Computed values

crystal, symmetry, method, ρλ along the worst axis [×10⁻¹⁶ Ω m²]
ZrSbS4, C2/m, r2SCAN+rVV10, 123
In4BiTe2, C2/m, r2SCAN+rVV10, 63.8
Ge1 Ho1 Ru1, No. 62, DFT-r2SCAN, 28.4
Zr2FeP2, C2/m, DFT-r2SCAN, 78.5